DFT results

gas-phase reaction Zn(vinyl)Cl → ZnHCl + C2H2 by transition-state theory on CCSD(T)//PBE0-D3(BJ) (remark: not checked against measurements) → log10 of the high-pressure rate constant in s⁻¹ (200 °C) -15.3, log10 of the high-pressure rate constant in s⁻¹ (300 °C) -10.2, log10 of the high-pressure rate constant in s⁻¹ (400 °C) -6.6
outward diffusion of O at the Al/Ir-terminated IrAl(110) surface, 2.0 O atoms/nm², from its most stable site up to 2.15 Å deep to that on the surface by BEEF-vdW on rescaled rev-vdW-DF2 geometries (remark: not checked against measurements) → overall barrier (without zero-point energy) 0.11 eV
normal Zn-O bond near the interface of a-HfO2 on a-InGaZnO4, 0.4 Å into the amorphous HfO2 from interface 1, total charge 0, reaction: Zn-O + H2 → Zn-H + H-O by HISS (remark: one path at one site in one model; the products have a lower arrangement; not checked against measurements) → energy of the final state relative to the neutral site alone and H2 in the gas 1.87 eV
YNi2Ge2 (I4/mmm, No. 139) by r2SCAN + SOC (remark: not checked against measurements) → Fermi surface area summed over both spins 27.2 Å⁻², mean Fermi velocity 5.45 ×10⁵ m/s, density of states at the Fermi level 0.597 states/(eV atom)